Computed values

| formula | functional | remark | log10 of the desorption rate constant in s⁻¹ (200 °C) | log10 of the desorption rate constant in s⁻¹ (300 °C) | log10 of the desorption rate constant in s⁻¹ (400 °C) |
|---|---|---|---|---|---|
| MoO3 on the (321) surface of molybdenum | detailed balance with unit sticking on optB88-vdW//rev-vdW-DF2 | the same calculation in rev-vdW-DF2 missed its lab check on binding energies | -59.5 | -46.0 | -36.5 |